First-principles data

## Mo₂CoRh₃Cu₂ (C222)
SevenNet-l3i5 (machine-learned potential) results
G_Hill: 47.60 GPa
modulus of elasticity (Hill average): 132.4 GPa
max. Γ phonon freq. (computed cell): 224.7 cm⁻¹
enthalpy of mixing ΔH_mix from the I4/mmm end members MoRh₂Cu and MoCo₂Cu: 24.96 meV/atom
ν_H: 0.391
aggregate compressional wave velocity V_P: 5.019 km/s

## NaAg₃ZrSe₄ (P4̄3m)
MACE-MPA-0 (machine-learned potential) results
G_Hill: 9.25 GPa
modulus of elasticity (Hill average): 25.17 GPa
C11: 48.15 GPa
C12: 20.78 GPa
C44: 7.09 GPa
ν_H: 0.360

## Hf7ZrV6Fe6W4 (R3m)
MACE-MPA-0 (machine-learned potential) results
G_Hill: 61.03 GPa
modulus of elasticity (Hill average): 163.3 GPa
max. Γ phonon freq. (computed cell): 276.8 cm⁻¹
enthalpy of mixing ΔH_mix from the R3̄m end members Zr₄V₃Fe₃W₂ and Hf₄V₃Fe₃W₂: -0.326 meV/atom
ν_H: 0.338
aggregate compressional wave velocity V_P: 4.628 km/s

## MnIn (P4/mmm)
HSE06 results
remark: doubtful
G_Hill: 28.10 GPa
modulus of elasticity (Hill average): 72.70 GPa
C11: 96.91 GPa
C12: 41.31 GPa
C13: 36.15 GPa
C33: 107.6 GPa

## Ga₂AlTe₄ (I4̄2m)
PET-OMAD-S (machine-learned potential) results
G_Hill: 9.97 GPa
modulus of elasticity (Hill average): 26.17 GPa
C11: 32.27 GPa
C12: 13.63 GPa
C13: 21.30 GPa
C33: 35.75 GPa

## BaFeRhP₂ (I4̄m2)
MACE-MPA-0 (machine-learned potential) results
G_Hill: 40.11 GPa
modulus of elasticity (Hill average): 102.5 GPa
C11: 163.8 GPa
C12: 56.18 GPa
C13: 52.45 GPa
C33: 82.43 GPa

## Ti2TaAl9 (C2/m)
PET-MAD-S 1.6 (machine-learned potential) results
G_Hill: 93.87 GPa
modulus of elasticity (Hill average): 217.5 GPa
ν_H: 0.159
aggregate compressional wave velocity V_P: 7.088 km/s
polycrystalline shear wave velocity: 4.514 km/s
Θ_D (elastic): 591.2 K

## LiRuO₃ (R3c)
MACE-MPA-0 (machine-learned potential) results
G_Hill: 67.24 GPa
modulus of elasticity (Hill average): 174.6 GPa
C11: 244.8 GPa
C12: 90.05 GPa
C13: 109.9 GPa
C33: 191.1 GPa

## K₄AsP₃H₄ (P1)
PET-MAD-S 1.6 (machine-learned potential) results
G_Hill: 4.94 GPa
modulus of elasticity (Hill average): 13.01 GPa
max. Γ phonon freq. (computed cell): 2123 cm⁻¹
enthalpy of mixing ΔH_mix from the P1 end members KPH and KAsH: 5.213 meV/atom
ν_H: 0.318
aggregate compressional wave velocity V_P: 3.265 km/s

## Ti₈AgPdZn₂ (I4/mmm)
PET-OMat-S (machine-learned potential) results
G_Hill: 45.33 GPa
modulus of elasticity (Hill average): 119.5 GPa
max. Γ phonon freq. (computed cell): 282.4 cm⁻¹
enthalpy of mixing ΔH_mix from the P4/mmm end members Ti₄AgZn and Ti₄PdZn: 8.898 meV/atom
ν_H: 0.318
aggregate compressional wave velocity V_P: 5.280 km/s

## Ba₄Si₅Ge₃ (R3)
PET-OMAD-S (machine-learned potential) results
G_Hill: 29.78 GPa
modulus of elasticity (Hill average): 74.39 GPa
max. Γ phonon freq. (computed cell): 360.1 cm⁻¹
enthalpy of mixing ΔH_mix from the P4332 end members BaSi₂ and BaGe₂: 5.271 meV/atom
ν_H: 0.249
aggregate compressional wave velocity V_P: 4.270 km/s

## NaSr₄Ta₃O₁₂ (Im3̄m)
PBEsol results
G_Hill: 79.79 GPa
modulus of elasticity (Hill average): 201.7 GPa
C11: 299.1 GPa
C12: 63.97 GPa
C44: 61.28 GPa
max. Γ phonon freq. (computed cell): 866.8 cm⁻¹

## W₄Os₈GaSn₃ (I4/mmm)
PET-OMAD-S (machine-learned potential) results
G_Hill: 104.5 GPa
modulus of elasticity (Hill average): 277.3 GPa
max. Γ phonon freq. (computed cell): 241.0 cm⁻¹
ν_H: 0.326
aggregate compressional wave velocity V_P: 4.731 km/s
polycrystalline shear wave velocity: 2.402 km/s

## NaGe6 (Cmcm)
MACE-MPA-0 (machine-learned potential) results
G_Hill: 22.79 GPa
modulus of elasticity (Hill average): 59.69 GPa
max. Γ phonon freq. (computed cell): 240.5 cm⁻¹
ν_H: 0.310
aggregate compressional wave velocity V_P: 4.141 km/s
polycrystalline shear wave velocity: 2.175 km/s

## Hf3ZrBi2P2 (P3m1)
PET-OMat-S (machine-learned potential) results
G_Hill: 52.25 GPa
modulus of elasticity (Hill average): 135.4 GPa
C11: 155.5 GPa
C12: 82.22 GPa
C13: 85.70 GPa
C33: 179.3 GPa

## Sr₄Ca₃ (I4/mmm)
PET-MAD-S 1.6 (machine-learned potential) results
remark: doubtful: it relaxed to a cell whose proportions differ from the given one's by over 8%
G_Hill: 7.12 GPa
modulus of elasticity (Hill average): 18.19 GPa
C11: 16.96 GPa
C12: 10.17 GPa
C13: 12.95 GPa
C33: 17.17 GPa

## Si₇C₄Ge₃ (R3)
GFN1-xTB (tight binding) results
G_Hill: 76.14 GPa
modulus of elasticity (Hill average): 191.0 GPa
C11: 243.6 GPa
C12: 80.32 GPa

## Cd₄Hg₃ZnS₈ (Pm)
PET-MAD-S 1.6+D3(BJ) (machine-learned potential) results
G_Hill: 15.12 GPa
modulus of elasticity (Hill average): 41.91 GPa
ν_H: 0.387

## Ca₃MgAg₂ (P4/mmm)
PET-MAD-S 1.6 (machine-learned potential) results
G_Hill: 16.62 GPa
modulus of elasticity (Hill average): 43.10 GPa
C11: 53.19 GPa
C12: 24.98 GPa
C13: 29.15 GPa
C33: 45.78 GPa

## NbRhCuIn (F4̄3m)
PBEsol results
G_Hill: 32.69 GPa
modulus of elasticity (Hill average): 92.63 GPa
C11: 193.1 GPa
C12: 181.8 GPa
C44: 83.82 GPa
ν_H: 0.417

## Co₈Li₃ZnGe₄ (I4/mmm)
PET-OMat-S (machine-learned potential) results
G_Hill: 68.15 GPa
modulus of elasticity (Hill average): 170.8 GPa
max. Γ phonon freq. (computed cell): 467.4 cm⁻¹
enthalpy of mixing ΔH_mix from the P4/mmm end members Co₂ZnGe and Co₂LiGe: -26.34 meV/atom
ν_H: 0.253
aggregate compressional wave velocity V_P: 5.212 km/s

## Cd₂Zn₄STe₄Se (Cm)
PET-OMat-S (machine-learned potential) results
G_Hill: 19.19 GPa
modulus of elasticity (Hill average): 50.13 GPa
max. Γ phonon freq. (computed cell): 260.9 cm⁻¹
enthalpy of mixing ΔH_mix from the Cm end members Cd₂Zn₄STe₅ and Cd₂Zn₄SSe₅: 12.96 meV/atom
ν_H: 0.306
aggregate compressional wave velocity V_P: 3.604 km/s

## TiPd₄Al₃ (R3̄m)
MACE-MPA-0 (machine-learned potential) results
G_Hill: 21.36 GPa
modulus of elasticity (Hill average): 60.92 GPa
C11: 204.6 GPa
C12: 120.3 GPa
C13: 90.64 GPa
C33: 222.4 GPa

## TiTa₂Nb₆ (C2/m)
PET-MAD-S 1.6 (machine-learned potential) results
G_Hill: 19.67 GPa
modulus of elasticity (Hill average): 55.92 GPa
ν_H: 0.421
aggregate compressional wave velocity V_P: 3.831 km/s
polycrystalline shear wave velocity: 1.413 km/s
Θ_D (elastic): 181.8 K

## NaAgGaBO₄ (I4̄)
MACE-MPA-0 (machine-learned potential) results
G_Hill: 44.88 GPa
modulus of elasticity (Hill average): 118.3 GPa
C11: 187.2 GPa
C12: 76.57 GPa
C13: 88.34 GPa
C33: 118.3 GPa

## Ba₂SrCaS₄ (P2/m)
PBEsol results
G_Hill: 30.04 GPa
modulus of elasticity (Hill average): 75.29 GPa
ν_H: 0.253

## Sb₄Te₄Se₃S (P1)
PBEsol results
G_Hill: 11.38 GPa
modulus of elasticity (Hill average): 29.03 GPa
max. Γ phonon freq. (computed cell): 297.3 cm⁻¹
enthalpy of mixing ΔH_mix from the C2/m end members SbTeSe and SbTeS: 1.988 meV/atom
ν_H: 0.275
aggregate compressional wave velocity V_P: 2.459 km/s

## Ni9Pb2Ge (P-3m1)
PET-OMat-S (machine-learned potential) results
G_Hill: 59.76 GPa
modulus of elasticity (Hill average): 158.8 GPa
max. Γ phonon freq. (computed cell): 255.8 cm⁻¹
enthalpy of mixing ΔH_mix from the Pm3̄m end members Ni₃Ge and Ni₃Pb: 22.76 meV/atom
ν_H: 0.328
aggregate compressional wave velocity V_P: 4.648 km/s

## Sc₄Te₃Se (Pm3̄m)
PET-OMat-S (machine-learned potential) results
G_Hill: 23.66 GPa
modulus of elasticity (Hill average): 63.24 GPa
max. Γ phonon freq. (computed cell): 215.7 cm⁻¹
ν_H: 0.336
aggregate compressional wave velocity V_P: 4.200 km/s
polycrystalline shear wave velocity: 2.085 km/s

## TaNbAs₂ (Pc)
PBEsol results
G_Hill: 100.9 GPa
modulus of elasticity (Hill average): 255.9 GPa
max. Γ phonon freq. (computed cell): 295.7 cm⁻¹
ν_H: 0.268
aggregate compressional wave velocity V_P: 5.560 km/s
polycrystalline shear wave velocity: 3.130 km/s

## CoAlGe (P4/nmm)
PET-OMat-S (machine-learned potential) results
G_Hill: 61.42 GPa
modulus of elasticity (Hill average): 157.4 GPa
C11: 190.7 GPa
C12: 52.78 GPa
C13: 88.32 GPa
C33: 271.9 GPa

## Ga₄AlAsSb₄ (R3m)
PET-MAD-S 1.6 (machine-learned potential) results
G_Hill: 31.01 GPa
modulus of elasticity (Hill average): 77.64 GPa
C11: 97.84 GPa
C12: 31.43 GPa
C13: 25.28 GPa
C33: 109.6 GPa